Simulation summary

We ran DFT-r2SCAN on Cr4GaGeC2 [P-6m2] and found that its E_f is -0.07 eV/atom.
We ran DFT-r2SCAN on Bi4MgO8 [P1] and found that its E_f is -1.37 eV/atom.
We ran r2SCAN+U on Ca3Fe2TiO8 [P2_1] and found that its E_f is -2.80 eV/atom.
When Ba3SrMg8 [P3m1] is calculated with DFT-r2SCAN, the E_f is -0.10 eV/atom.